Relaxed structures from a DFT study of a P vacancy near the interface of pseudomorphic In0.5Ga0.5P on GaAs(001)

They can include metastable forms and reference structures, such as a clean host or a free molecule. Learned potentials proposed many of the starting structures, and made any amorphous part.

A periodic cell (As48Ga76In20P47, charge -3), relaxed in r2SCAN:
191
Lattice="11.3359 0 0 0 11.3359 0 0 0 33.8213" pbc="T T T"
Ga 2.837 2.829 0.616
Ga 8.506 2.828 0.615
Ga 0.004 5.661 0.647
Ga 5.671 5.663 0.648
Ga 2.837 8.496 0.616
Ga 8.504 8.497 0.616
Ga 0.003 11.331 0.649
Ga 5.672 11.33 0.649
As 1.401 1.442 2.056
As 7.069 1.442 2.054
As 4.257 4.234 2.056
As 9.925 4.233 2.055
As 1.401 7.109 2.054
As 7.069 7.11 2.056
As 4.257 9.901 2.057
As 9.924 9.901 2.056
Ga 2.826 0.007 3.457
Ga 8.493 0.007 3.455
Ga 5.661 2.84 3.496
Ga 11.328 2.841 3.496
Ga 2.826 5.676 3.455
Ga 8.495 5.675 3.456
Ga 5.66 8.509 3.497
Ga 11.328 8.508 3.496
As 4.23 1.426 4.894
As 9.895 1.426 4.891
As 1.405 4.277 4.891
As 7.073 4.274 4.894
As 4.229 7.094 4.893
As 9.898 7.093 4.894
As 1.404 9.943 4.894
As 7.073 9.943 4.893
Ga 5.649 0.019 6.325
Ga 11.313 0.021 6.322
Ga 2.814 2.857 6.318
Ga 8.483 2.853 6.322
Ga 5.648 5.688 6.323
Ga 11.318 5.688 6.325
Ga 2.815 8.521 6.322
Ga 8.482 8.522 6.32
As 7.057 1.446 7.736
As 1.381 1.455 7.727
As 4.223 4.28 7.734
As 9.893 4.278 7.734
As 1.39 7.114 7.736
As 7.055 7.117 7.732
As 4.223 9.947 7.735
As 9.89 9.947 7.734
Ga 2.795 0.04 9.156
Ga 8.471 0.031 9.175
Ga 5.636 2.866 9.167
Ga 11.304 2.87 9.175
Ga 2.806 5.701 9.175
Ga 8.472 5.701 9.165
Ga 5.638 8.534 9.171
Ga 11.306 8.537 9.167
As 4.2 1.463 10.564
As 9.881 1.459 10.581
As 1.379 4.294 10.583
As 7.047 4.29 10.57
As 4.214 7.131 10.582
As 9.882 7.128 10.57
As 1.375 9.97 10.566
As 7.042 9.958 10.582
Ga 5.605 0.048 12.005
Ga 11.298 0.046 12.022
Ga 2.792 2.876 12.026
Ga 8.453 2.877 12.02
Ga 5.63 5.706 12.013
Ga 11.3 5.728 12.019
Ga 8.469 8.545 12.018
Ga 2.791 8.567 12.011
As 1.386 1.45 13.43
As 7 1.469 13.403
As 4.198 4.315 13.421
As 9.878 4.303 13.405
As 7.049 7.123 13.415
As 1.366 7.178 13.413
As 4.188 9.989 13.433
As 9.864 9.981 13.423
Ga 8.418 0.064 14.845
Ga 11.295 2.885 14.844
Ga 2.774 5.754 14.846
Ga 5.621 8.556 14.83
Ga 2.783 0.057 14.938
Ga 5.584 2.874 14.871
Ga 8.47 5.71 14.87
Ga 11.305 8.606 14.886
As 9.838 1.478 16.198
As 1.381 4.32 16.206
As 7.038 4.275 16.244
As 9.893 7.153 16.248
As 4.155 1.532 16.338
As 4.21 7.175 16.252
As 7.016 9.949 16.255
As 1.312 10.036 16.361
Ga 5.664 5.739 17.649
Ga 5.602 0.056 17.683
Ga 8.524 2.917 17.705
Ga 11.258 5.652 17.67
Ga 8.45 8.52 17.696
Ga 2.777 8.573 17.72
Ga 11.21 0.213 17.827
Ga 2.677 2.956 17.843
P 4.245 4.405 18.943
P 7.158 1.342 18.956
P 10.007 4.197 19.039
P 1.464 6.987 18.962
P 7.137 7.013 18.972
P 9.806 9.977 18.951
P 4.111 10.088 19.032
In 0.993 1.865 19.615
In 5.666 2.835 20.349
Ga 8.581 5.592 20.312
Ga 8.556 0.024 20.425
Ga 2.821 5.605 20.413
In 0.006 8.518 20.359
In 5.634 8.528 20.363
Ga 2.722 0.096 20.565
P 10.01 1.506 21.569
P 1.511 3.976 21.563
P 7.271 4.2 21.766
P 9.828 7.042 21.769
P 4.136 7.058 21.799
P 7.25 9.87 21.793
P 4.239 1.402 21.878
P 1.575 9.806 21.885
In 0.079 5.49 23.015
In 11.316 0.006 23.108
Ga 8.641 2.745 23.074
Ga 2.862 2.841 23.145
In 5.715 5.62 23.153
Ga 8.546 8.45 23.186
In 5.755 11.292 23.233
Ga 2.843 8.399 23.256
P 1.567 1.382 24.584
P 7.317 1.391 24.611
P 4.17 4.221 24.617
P 9.846 4.205 24.573
P 1.534 6.938 24.599
P 7.234 7.045 24.617
P 4.159 9.873 24.63
P 9.838 9.888 24.608
In 0.037 2.793 25.992
In 5.724 2.787 25.985
Ga 2.864 5.607 26.025
Ga 8.549 5.618 25.983
In 0.035 8.433 25.975
In 5.699 8.463 26.03
Ga 2.851 11.309 25.996
Ga 8.556 11.297 26.022
P 4.167 1.381 27.44
P 7.236 4.226 27.443
P 9.828 7.041 27.445
P 1.553 9.88 27.433
P 9.846 1.381 27.464
P 1.557 4.21 27.466
P 4.154 7.04 27.462
P 7.232 9.898 27.461
Ga 2.864 2.796 28.839
Ga 8.531 2.806 28.835
Ga 2.854 8.476 28.834
Ga 8.529 8.468 28.836
In 0.024 5.637 28.878
In 5.698 5.631 28.876
In 0.034 11.295 28.878
In 5.689 11.31 28.878
P 1.571 1.41 30.299
P 7.232 1.422 30.295
P 4.138 4.205 30.297
P 9.804 4.209 30.299
P 1.562 7.089 30.296
P 7.233 7.085 30.296
P 4.133 9.877 30.296
P 9.805 9.873 30.297
In 0.018 2.812 31.721
In 5.684 2.816 31.728
Ga 2.848 5.651 31.683
Ga 8.516 5.651 31.687
In 0.015 8.483 31.728
In 5.682 8.483 31.722
Ga 2.849 11.316 31.691
Ga 8.515 11.319 31.683
P 4.197 1.32 33.146
P 9.864 1.32 33.142
P 1.484 4.33 33.141
P 7.151 4.332 33.145
P 4.196 6.989 33.143
P 9.863 6.988 33.146
P 1.483 9.998 33.147
P 7.15 9.999 33.142

A periodic cell (As48Ga76In20P47, charge -2, net moment 1 μB), relaxed in r2SCAN:
191
Lattice="11.3359 0 0 0 11.3359 0 0 0 33.8213" pbc="T T T"
Ga 2.838 2.831 0.617
Ga 8.507 2.831 0.617
Ga 0.004 5.664 0.649
Ga 5.672 5.665 0.65
Ga 2.838 8.499 0.618
Ga 8.505 8.499 0.617
Ga 0.004 11.333 0.65
Ga 5.671 11.332 0.65
As 1.405 1.441 2.057
As 7.072 1.441 2.055
As 4.261 4.233 2.057
As 9.929 4.233 2.057
As 1.404 7.109 2.055
As 7.073 7.109 2.057
As 4.26 9.901 2.058
As 9.928 9.901 2.057
Ga 2.831 0.007 3.459
Ga 8.499 0.006 3.456
Ga 5.666 2.84 3.498
Ga 11.334 2.84 3.497
Ga 2.832 5.675 3.455
Ga 8.5 5.674 3.458
Ga 5.666 8.508 3.498
Ga 11.334 8.508 3.498
As 4.238 1.423 4.898
As 9.905 1.422 4.894
As 1.414 4.274 4.894
As 7.082 4.272 4.897
As 4.238 7.091 4.896
As 9.906 7.09 4.897
As 1.413 9.94 4.898
As 7.082 9.94 4.895
Ga 5.659 0.016 6.325
Ga 11.324 0.019 6.325
Ga 8.494 2.849 6.322
Ga 2.823 2.854 6.321
Ga 5.659 5.685 6.325
Ga 11.328 5.684 6.325
Ga 2.826 8.518 6.322
Ga 8.492 8.519 6.321
As 1.396 1.45 7.735
As 7.071 1.44 7.738
As 4.236 4.275 7.739
As 9.907 4.272 7.738
As 1.403 7.109 7.739
As 7.069 7.11 7.739
As 4.237 9.941 7.739
As 9.902 9.941 7.738
Ga 2.814 0.033 9.159
Ga 8.485 0.025 9.174
Ga 5.651 2.859 9.166
Ga 11.318 2.865 9.179
Ga 2.82 5.696 9.175
Ga 8.488 5.693 9.166
Ga 5.653 8.528 9.172
Ga 11.321 8.53 9.166
As 9.895 1.449 10.587
As 4.224 1.453 10.573
As 1.397 4.288 10.59
As 7.066 4.279 10.574
As 4.23 7.124 10.587
As 9.901 7.118 10.576
As 1.393 9.96 10.57
As 7.059 9.95 10.588
Ga 5.63 0.039 12.013
Ga 11.317 0.036 12.017
Ga 2.813 2.866 12.021
Ga 8.468 2.864 12.023
Ga 5.65 5.696 12.007
Ga 11.319 5.72 12.024
Ga 8.487 8.534 12.014
Ga 2.809 8.558 12.012
As 1.405 1.44 13.429
As 7.029 1.454 13.428
As 4.225 4.299 13.421
As 9.899 4.287 13.412
As 7.068 7.112 13.415
As 1.389 7.167 13.427
As 4.203 9.984 13.44
As 9.889 9.966 13.424
Ga 11.322 2.871 14.841
Ga 2.805 5.734 14.841
Ga 5.64 8.547 14.818
Ga 8.46 0.043 14.856
Ga 2.799 0.055 14.937
Ga 5.598 2.86 14.877
Ga 8.488 5.697 14.858
Ga 11.323 8.597 14.888
As 9.898 1.45 16.227
As 1.417 4.292 16.21
As 7.062 4.262 16.244
As 9.91 7.138 16.246
As 4.24 7.158 16.246
As 7.037 9.933 16.252
As 4.157 1.528 16.357
As 1.335 10.031 16.373
Ga 5.687 5.727 17.642
Ga 11.302 5.651 17.636
Ga 5.626 0.05 17.659
Ga 8.53 2.877 17.677
Ga 2.794 8.546 17.694
Ga 8.463 8.501 17.686
Ga 11.246 0.161 17.893
Ga 2.695 2.947 17.896
P 7.164 1.334 18.953
P 10.031 4.179 18.994
P 4.261 4.417 18.951
P 1.475 6.983 18.956
P 7.174 6.981 18.971
P 9.798 9.957 18.967
P 4.141 10.059 18.991
In 0.705 2.177 19.636
In 5.678 2.841 20.337
Ga 8.605 5.568 20.346
Ga 8.546 0.016 20.424
Ga 2.834 5.621 20.408
In -0.001 8.494 20.352
In 5.66 8.505 20.357
Ga 2.748 0.053 20.471
P 9.984 1.501 21.59
P 1.515 4.022 21.594
P 4.176 1.422 21.811
P 7.265 4.199 21.773
P 9.824 7.045 21.779
P 4.133 7.076 21.793
P 1.55 9.845 21.835
P 7.235 9.88 21.79
In 11.309 0.014 23.125
Ga 8.624 2.759 23.098
In 0.06 5.513 23.054
Ga 2.842 2.84 23.157
In 5.706 5.632 23.157
Ga 2.841 8.442 23.232
Ga 8.53 8.459 23.191
In 5.704 11.304 23.197
P 1.556 1.389 24.589
P 7.278 1.393 24.584
P 4.159 4.225 24.604
P 9.835 4.209 24.585
P 1.534 6.976 24.582
P 7.224 7.053 24.615
P 4.144 9.89 24.623
P 9.826 9.894 24.602
In 0.028 2.8 26.009
In 5.712 2.797 25.991
Ga 2.856 5.625 26.015
Ga 8.536 5.628 25.994
In 0.025 8.446 25.984
In 5.688 8.474 26.028
Ga 2.841 11.319 26.007
Ga 8.53 11.304 26.011
P 4.159 1.389 27.438
P 7.225 4.233 27.441
P 9.821 7.048 27.442
P 1.544 9.89 27.433
P 9.826 1.383 27.452
P 1.552 4.227 27.456
P 4.147 7.049 27.452
P 7.22 9.907 27.454
Ga 2.857 2.808 28.839
Ga 8.521 2.811 28.837
Ga 2.847 8.482 28.837
Ga 8.52 8.477 28.836
In 0.018 5.645 28.882
In 5.688 5.641 28.879
In 0.019 11.303 28.879
In 5.682 11.317 28.884
P 1.562 1.418 30.289
P 7.227 1.427 30.293
P 4.133 4.211 30.295
P 9.799 4.212 30.293
P 1.558 7.094 30.294
P 7.227 7.091 30.291
P 4.128 9.88 30.292
P 9.798 9.877 30.295
In 0.014 2.818 31.724
In 5.68 2.821 31.731
Ga 2.845 5.656 31.686
Ga 8.512 5.655 31.687
In 0.011 8.489 31.731
In 5.679 8.489 31.725
Ga 2.844 11.322 31.688
Ga 8.512 11.323 31.686
P 4.195 1.322 33.143
P 9.864 1.322 33.141
P 1.483 4.333 33.14
P 7.152 4.335 33.144
P 4.195 6.991 33.142
P 9.862 6.989 33.143
P 1.483 10.002 33.144
P 7.15 10.001 33.141

A periodic cell (As48Ga76In20P47, charge -1), relaxed in r2SCAN:
191
Lattice="11.3359 0 0 0 11.3359 0 0 0 33.8213" pbc="T T T"
Ga 2.832 2.833 0.62
Ga 8.501 2.834 0.62
Ga 2.833 8.502 0.621
Ga 8.5 8.501 0.62
Ga 5.666 -0.001 0.653
Ga 11.335 0 0.653
Ga 5.667 5.668 0.653
Ga 11.334 5.666 0.652
As 1.4 1.443 2.058
As 7.068 1.443 2.057
As 4.257 4.234 2.057
As 9.924 4.234 2.058
As 1.4 7.111 2.057
As 7.068 7.111 2.058
As 4.256 9.903 2.059
As 9.925 9.902 2.057
Ga 2.828 0.008 3.46
Ga 8.496 0.007 3.457
Ga 5.662 2.841 3.499
Ga 11.33 2.841 3.499
Ga 2.828 5.676 3.456
Ga 8.496 5.675 3.459
Ga 5.662 8.509 3.499
Ga 11.33 8.51 3.499
As 4.235 1.423 4.899
As 9.903 1.422 4.896
As 1.411 4.273 4.895
As 7.079 4.272 4.898
As 4.236 7.09 4.896
As 9.904 7.09 4.898
As 1.41 9.94 4.899
As 7.08 9.939 4.896
Ga 5.658 0.015 6.323
Ga 11.323 0.018 6.326
Ga 8.492 2.849 6.321
Ga 2.821 2.853 6.321
Ga 5.657 5.684 6.325
Ga 11.326 5.684 6.323
Ga 2.824 8.517 6.32
Ga 8.491 8.518 6.321
As 1.396 1.447 7.739
As 7.07 1.438 7.738
As 4.236 4.273 7.74
As 9.906 4.27 7.737
As 1.402 7.107 7.738
As 7.069 7.108 7.74
As 4.238 9.938 7.738
As 9.902 9.939 7.739
Ga 2.817 0.029 9.157
Ga 8.485 0.023 9.171
Ga 5.652 2.856 9.163
Ga 11.316 2.864 9.175
Ga 2.818 5.693 9.171
Ga 8.489 5.69 9.163
Ga 5.653 8.526 9.169
Ga 11.322 8.527 9.163
As 4.229 1.447 10.575
As 9.895 1.448 10.588
As 1.397 4.285 10.591
As 7.067 4.274 10.574
As 4.229 7.121 10.587
As 9.903 7.114 10.576
As 7.061 9.948 10.588
As 1.395 9.955 10.57
Ga 5.637 0.035 12.013
Ga 11.321 0.034 12.007
Ga 2.812 2.859 12.011
Ga 8.467 2.86 12.021
Ga 5.65 5.691 11.998
Ga 11.321 5.717 12.021
Ga 8.489 8.531 12.006
Ga 2.81 8.552 12.008
As 1.407 1.434 13.428
As 7.036 1.447 13.439
As 4.225 4.289 13.414
As 9.901 4.281 13.412
As 7.067 7.109 13.408
As 1.394 7.161 13.432
As 4.202 9.982 13.439
As 9.895 9.963 13.418
Ga 11.323 2.864 14.832
Ga 2.808 5.716 14.831
Ga 8.487 5.694 14.842
Ga 5.64 8.543 14.802
Ga 2.799 0.049 14.934
Ga 8.481 0.037 14.855
Ga 5.588 2.85 14.87
Ga 11.328 8.602 14.878
As 9.928 1.435 16.245
As 1.423 4.272 16.215
As 7.056 4.257 16.228
As 4.246 7.144 16.232
As 9.907 7.142 16.228
As 7.044 9.926 16.239
As 4.142 1.528 16.37
As 1.333 10.035 16.384
Ga 5.657 0.069 17.625
Ga 8.516 2.865 17.637
Ga 5.684 5.715 17.629
Ga 11.308 5.665 17.594
Ga 2.772 8.505 17.659
Ga 8.466 8.501 17.671
Ga 2.671 2.935 17.939
Ga 11.274 0.171 17.951
P 7.173 1.333 18.948
P 9.987 4.221 18.945
P 4.205 9.988 18.932
P 4.253 4.42 18.952
P 1.471 6.967 18.951
P 7.191 6.959 18.952
P 9.79 9.958 18.963
In 0.5 2.386 19.636
In 5.694 2.854 20.304
In 11.311 8.469 20.317
Ga 8.541 0.009 20.421
Ga 2.834 5.623 20.412
Ga 8.592 5.575 20.363
In 5.706 8.451 20.365
Ga 3.079 11.072 20.644
P 9.959 1.51 21.593
P 1.499 4.045 21.609
P 4.161 1.44 21.785
P 7.251 4.201 21.777
P 4.126 7.08 21.796
P 9.817 7.051 21.785
P 1.514 9.838 21.826
P 7.228 9.886 21.791
In 11.297 0.049 23.137
Ga 8.61 2.775 23.111
In 0.046 5.529 23.077
Ga 2.795 2.837 23.173
In 5.695 5.635 23.169
Ga 2.848 8.441 23.248
Ga 8.521 8.467 23.199
In 5.703 11.304 23.212
P 1.543 1.39 24.605
P 7.262 1.408 24.581
P 4.143 4.218 24.592
P 9.823 4.215 24.592
P 1.523 6.994 24.583
P 7.215 7.059 24.614
P 4.136 9.9 24.627
P 9.824 9.903 24.592
In 0.013 2.811 26.027
In 5.696 2.807 26.004
Ga 2.848 5.631 26.015
Ga 8.524 5.636 26.005
In 0.014 8.46 25.998
In 5.682 8.477 26.038
Ga 2.834 11.321 26.028
Ga 8.52 11.309 26.011
P 4.151 1.393 27.443
P 9.811 1.385 27.45
P 7.213 4.241 27.442
P 4.138 7.05 27.448
P 9.812 7.055 27.442
P 1.534 9.897 27.439
P 7.213 9.915 27.45
P 1.544 4.238 27.454
Ga 2.848 2.817 28.846
Ga 8.509 2.816 28.843
Ga 2.839 8.484 28.843
Ga 8.512 8.484 28.842
In 5.678 5.647 28.889
In 0.009 5.653 28.891
In 0.006 11.31 28.889
In 5.676 11.322 28.893
P 1.553 1.425 30.288
P 7.219 1.432 30.295
P 4.125 4.215 30.296
P 9.791 4.215 30.291
P 1.551 7.099 30.295
P 7.219 7.098 30.29
P 4.122 9.882 30.291
P 9.79 9.88 30.296
In 0.005 2.823 31.73
In 5.672 2.826 31.738
Ga 2.838 5.66 31.692
Ga 8.505 5.659 31.69
In 0.003 8.493 31.738
In 5.672 8.493 31.733
Ga 2.837 11.327 31.69
Ga 8.504 11.327 31.692
P 4.188 1.323 33.143
P 9.858 1.325 33.142
P 1.476 4.336 33.142
P 7.146 4.338 33.144
P 4.189 6.993 33.144
P 9.856 6.991 33.144
P 1.477 10.006 33.144
P 7.144 10.005 33.143

A periodic cell (As48Ga76In20P47, net moment 1 μB), relaxed in r2SCAN:
191
Lattice="11.3359 0 0 0 11.3359 0 0 0 33.8213" pbc="T T T"
Ga 2.837 2.832 0.621
Ga 8.506 2.833 0.621
Ga 2.838 8.501 0.622
Ga 8.505 8.5 0.621
Ga 0.003 5.665 0.653
Ga 5.671 5.667 0.654
Ga 0.004 11.335 0.654
Ga 5.671 11.334 0.654
As 1.405 1.442 2.058
As 7.073 1.442 2.057
As 4.261 4.233 2.058
As 9.929 4.233 2.059
As 1.404 7.11 2.057
As 7.073 7.11 2.058
As 4.261 9.901 2.059
As 9.929 9.901 2.058
Ga 2.832 0.007 3.457
Ga 8.5 0.006 3.455
Ga 5.666 2.84 3.497
Ga 11.335 2.84 3.497
Ga 2.833 5.675 3.455
Ga 8.5 5.675 3.456
Ga 5.666 8.508 3.497
Ga 11.334 8.509 3.498
As 4.239 1.422 4.898
As 9.908 1.421 4.896
As 1.415 4.271 4.895
As 7.083 4.271 4.897
As 4.24 7.089 4.896
As 9.907 7.09 4.897
As 1.415 9.94 4.898
As 7.083 9.938 4.895
Ga 5.661 0.014 6.318
Ga 11.328 0.017 6.322
Ga 8.495 2.848 6.315
Ga 2.825 2.851 6.317
Ga 5.661 5.684 6.32
Ga 11.33 5.683 6.318
Ga 2.828 8.517 6.315
Ga 8.494 8.517 6.316
As 1.401 1.445 7.741
As 7.073 1.438 7.735
As 4.239 4.272 7.738
As 9.908 4.27 7.736
As 1.405 7.106 7.735
As 7.072 7.108 7.739
As 4.241 9.937 7.736
As 9.906 9.939 7.738
Ga 2.822 0.025 9.153
Ga 8.488 0.023 9.16
Ga 5.656 2.855 9.154
Ga 11.319 2.864 9.167
Ga 2.822 5.693 9.16
Ga 8.492 5.69 9.157
Ga 5.656 8.526 9.161
Ga 11.325 8.525 9.154
As 4.235 1.447 10.572
As 9.897 1.447 10.582
As 1.399 4.288 10.586
As 7.068 4.274 10.572
As 4.232 7.118 10.582
As 9.906 7.115 10.574
As 1.399 9.948 10.57
As 7.065 9.948 10.583
Ga 5.644 0.033 12.001
Ga 11.321 0.031 11.992
Ga 2.816 2.861 11.996
Ga 8.473 2.861 12.007
Ga 5.653 5.694 11.989
Ga 11.323 5.717 12.01
Ga 2.814 8.544 12.001
Ga 8.49 8.531 11.996
As 1.41 1.434 13.413
As 7.047 1.445 13.434
As 4.225 4.289 13.409
As 9.9 4.287 13.407
As 7.07 7.109 13.405
As 1.397 7.152 13.439
As 4.213 9.973 13.43
As 9.898 9.963 13.413
Ga 8.48 0.026 14.847
Ga 5.607 2.863 14.845
Ga 11.323 2.86 14.802
Ga 2.823 5.715 14.834
Ga 8.488 5.699 14.836
Ga 5.646 8.539 14.797
Ga 2.804 0.044 14.894
Ga 11.322 8.596 14.865
As 9.911 1.467 16.231
As 1.39 4.278 16.212
As 7.054 4.263 16.227
As 4.246 7.149 16.237
As 9.91 7.144 16.23
As 7.046 9.925 16.24
As 4.171 1.5 16.33
As 1.357 10.029 16.36
Ga 5.666 0.059 17.635
Ga 8.502 2.88 17.647
Ga 5.677 5.713 17.625
Ga 11.298 5.678 17.614
Ga 2.78 8.51 17.669
Ga 8.478 8.515 17.665
Ga 11.261 0.158 17.832
Ga 2.74 2.951 17.796
P 7.172 1.337 18.949
P 4.203 9.996 18.941
P 9.959 4.247 18.954
P 4.235 4.396 18.96
P 1.471 6.975 18.953
P 7.186 6.972 18.951
P 9.822 9.987 18.968
In 0.378 2.421 19.777
In 5.696 2.844 20.323
In 11.323 8.477 20.332
Ga 8.53 0.006 20.417
Ga 2.829 5.631 20.409
Ga 8.574 5.6 20.372
In 5.702 8.456 20.371
Ga 3.083 11.08 20.656
P 9.944 1.481 21.62
P 1.509 4.054 21.614
P 4.168 1.436 21.797
P 7.247 4.212 21.775
P 4.128 7.074 21.792
P 9.815 7.062 21.782
P 1.526 9.841 21.834
P 7.232 9.885 21.789
Ga 8.605 2.799 23.123
In 0.039 5.54 23.083
In 11.314 0.034 23.166
Ga 2.803 2.827 23.185
In 5.694 5.638 23.184
Ga 8.524 8.469 23.209
In 5.714 11.3 23.225
Ga 2.857 8.437 23.255
P 1.548 1.392 24.613
P 7.274 1.412 24.579
P 4.142 4.217 24.593
P 9.831 4.219 24.595
P 1.528 6.992 24.581
P 7.219 7.061 24.616
P 4.144 9.894 24.627
P 9.826 9.9 24.6
In 0.017 2.812 26.041
In 5.701 2.806 26.009
Ga 2.851 5.629 26.024
Ga 8.527 5.639 26.015
In 0.02 8.455 26.008
Ga 2.844 11.317 26.036
Ga 8.527 11.312 26.022
In 5.688 8.476 26.051
P 4.16 1.39 27.442
P 7.217 4.24 27.441
P 4.142 7.047 27.45
P 9.817 7.052 27.445
P 1.541 9.895 27.439
P 9.817 1.385 27.454
P 1.549 4.239 27.458
P 7.219 9.917 27.452
Ga 2.855 2.815 28.85
Ga 8.513 2.816 28.849
Ga 2.845 8.481 28.849
Ga 8.518 8.484 28.848
In 5.683 5.645 28.896
In 0.014 5.652 28.901
In 0.014 11.308 28.896
In 5.682 11.32 28.902
P 1.56 1.424 30.287
P 7.225 1.432 30.297
P 4.131 4.212 30.297
P 9.796 4.213 30.293
P 1.556 7.099 30.297
P 7.225 7.097 30.29
P 4.128 9.88 30.292
P 9.796 9.879 30.297
In 0.011 2.821 31.733
In 5.678 2.824 31.743
Ga 2.843 5.658 31.695
Ga 8.51 5.659 31.694
In 0.009 8.492 31.743
In 5.677 8.491 31.737
Ga 2.842 11.325 31.694
Ga 8.51 11.327 31.695
P 4.193 1.322 33.145
P 9.863 1.323 33.143
P 1.482 4.335 33.142
P 7.151 4.338 33.145
P 4.194 6.991 33.144
P 9.861 6.99 33.145
P 1.483 10.005 33.145
P 7.149 10.004 33.144

A periodic cell (As48Ga76In20P47, charge +1), relaxed in r2SCAN:
191
Lattice="11.3359 0 0 0 11.3359 0 0 0 33.8213" pbc="T T T"
Ga 2.829 2.828 0.623
Ga 8.499 2.829 0.624
Ga 2.83 8.496 0.625
Ga 8.497 8.496 0.624
Ga 5.664 5.663 0.658
Ga 11.332 5.661 0.656
Ga 5.663 11.33 0.657
Ga 11.332 11.331 0.658
As 1.399 1.438 2.059
As 7.067 1.438 2.059
As 4.255 4.229 2.059
As 9.924 4.229 2.06
As 1.399 7.106 2.059
As 7.067 7.106 2.06
As 4.255 9.897 2.061
As 9.923 9.897 2.06
Ga 2.829 0.005 3.454
Ga 8.497 0.005 3.453
Ga 5.663 2.839 3.495
Ga 11.332 2.838 3.495
Ga 2.83 5.673 3.453
Ga 8.498 5.673 3.454
Ga 5.664 8.507 3.495
Ga 11.332 8.507 3.496
As 4.238 1.42 4.895
As 9.907 1.419 4.895
As 1.415 4.269 4.894
As 7.082 4.27 4.895
As 4.239 7.087 4.894
As 9.906 7.088 4.895
As 1.413 9.939 4.897
As 7.082 9.937 4.894
Ga 5.662 0.015 6.31
Ga 11.329 0.017 6.315
Ga 8.497 2.849 6.307
Ga 2.829 2.851 6.309
Ga 5.663 5.684 6.313
Ga 11.331 5.683 6.31
Ga 2.829 8.517 6.307
Ga 8.496 8.518 6.308
As 1.407 1.445 7.736
As 7.076 1.438 7.729
As 4.243 4.272 7.733
As 9.912 4.271 7.731
As 1.409 7.106 7.729
As 7.077 7.108 7.735
As 4.245 9.938 7.731
As 9.91 9.938 7.734
Ga 2.828 0.026 9.142
Ga 8.492 0.025 9.146
Ga 5.664 2.859 9.141
Ga 2.828 5.696 9.146
Ga 8.5 5.694 9.145
Ga 5.663 8.53 9.148
Ga 11.33 8.524 9.142
Ga 11.329 2.868 9.152
As 4.244 1.449 10.564
As 9.91 1.448 10.567
As 1.405 4.295 10.579
As 7.078 4.277 10.564
As 4.241 7.121 10.571
As 9.913 7.119 10.571
As 1.407 9.946 10.562
As 7.074 9.949 10.577
Ga 5.654 0.037 11.985
Ga 11.323 0.025 11.973
Ga 2.825 2.868 11.971
Ga 8.499 2.871 11.979
Ga 5.668 5.705 11.97
Ga 11.334 5.725 12
Ga 2.829 8.546 11.984
Ga 8.5 8.536 11.986
As 1.416 1.435 13.388
As 7.09 1.441 13.403
As 4.234 4.299 13.389
As 9.914 4.295 13.403
As 7.083 7.114 13.399
As 1.401 7.173 13.436
As 4.226 9.973 13.419
As 9.909 9.964 13.414
Ga 8.499 0.028 14.848
Ga 11.314 2.829 14.774
Ga 5.677 2.888 14.769
Ga 2.842 5.746 14.801
Ga 8.506 5.714 14.826
Ga 5.66 8.543 14.786
Ga 2.782 0.025 14.853
Ga 11.332 8.615 14.88
As 4.272 1.444 16.225
As 9.92 1.472 16.246
As 1.36 4.3 16.182
As 7.067 4.278 16.213
As 9.93 7.143 16.24
As 4.249 7.165 16.234
As 7.062 9.923 16.237
As 1.357 10.066 16.387
Ga 3.121 3.208 17.373
Ga 8.496 2.888 17.638
Ga 5.717 5.757 17.606
Ga 5.699 0.037 17.662
Ga 11.298 5.688 17.659
Ga 2.784 8.528 17.666
Ga 8.511 8.54 17.665
Ga 11.305 0.246 17.887
P 4.197 10.003 18.947
P 7.182 1.338 18.955
P 9.921 4.262 18.968
P 4.275 4.418 18.974
P 1.468 6.994 18.955
P 7.197 7.004 18.958
P 9.851 10.025 18.979
In 0.15 2.39 19.949
In 5.702 2.812 20.347
Ga 2.786 5.627 20.401
Ga 8.546 5.612 20.39
In 5.674 8.445 20.382
In 11.31 8.482 20.352
Ga 8.496 11.308 20.437
Ga 3.065 11.068 20.669
P 1.488 4.024 21.596
P 9.844 1.428 21.72
P 4.148 1.427 21.8
P 7.222 4.216 21.787
P 4.101 7.049 21.788
P 9.8 7.06 21.789
P 1.512 9.834 21.849
P 7.202 9.862 21.803
In 0.017 5.523 23.087
In 11.302 0.004 23.214
Ga 2.785 2.811 23.195
Ga 8.542 2.805 23.182
In 5.666 5.632 23.206
Ga 8.505 8.457 23.229
In 5.689 11.287 23.243
Ga 2.836 8.417 23.267
P 1.532 1.387 24.625
P 7.231 1.399 24.608
P 4.114 4.205 24.598
P 9.812 4.213 24.608
P 1.505 6.972 24.582
P 7.198 7.051 24.627
P 4.123 9.876 24.633
P 9.8 9.88 24.623
In 5.665 2.8 26.036
Ga 2.828 5.618 26.038
Ga 8.508 5.633 26.034
In 0.001 8.435 26.026
Ga 2.826 11.303 26.05
Ga 8.505 11.302 26.045
In 11.334 2.804 26.06
In 5.67 8.467 26.069
P 7.197 4.232 27.448
P 1.522 9.882 27.444
P 4.135 1.375 27.456
P 9.799 1.375 27.463
P 1.53 4.231 27.469
P 4.123 7.035 27.455
P 9.799 7.039 27.459
P 7.199 9.907 27.465
Ga 2.835 2.806 28.865
Ga 8.496 2.809 28.861
In 5.667 5.639 28.909
In 11.334 5.643 28.919
Ga 2.829 8.472 28.86
Ga 8.502 8.476 28.863
In 5.665 11.313 28.919
In 11.335 11.298 28.907
P 1.543 1.415 30.296
P 7.211 1.425 30.304
P 4.116 4.203 30.303
P 9.78 4.203 30.301
P 1.543 7.092 30.305
P 7.21 7.09 30.298
P 4.112 9.87 30.299
P 9.783 9.87 30.304
In 11.334 2.815 31.743
Ga 2.832 5.652 31.703
Ga 8.498 5.653 31.702
In 5.665 8.486 31.746
Ga 2.83 11.318 31.702
Ga 8.499 11.321 31.703
In 5.666 2.82 31.752
In 11.334 8.487 31.752
P 4.183 1.316 33.148
P 9.852 1.317 33.149
P 1.472 4.329 33.146
P 4.184 6.985 33.149
P 9.851 6.984 33.149
P 7.14 9.999 33.148
P 7.141 4.332 33.151
P 1.473 9.999 33.151
